OFR2 predicts that Sc3NiPtCu3 (space group P-62c) has an average DOS within approximately ±0.4 eV of the Fermi level of 0.704 states/eV per atom.